DFT results

Crystal & Symmetry & Theory & Remark & Formation energy referenced to the C2/m phases of CaCr$_{2}$O$_{6}$ and CaMo$_{2}$O$_{6}$ [meV atom⁻¹] \\
\hline
CaCrMoO6 & Cm, no. 8 & PBEsol & doubtful: the cell and its end members may not have kept one structure & -17.86 \\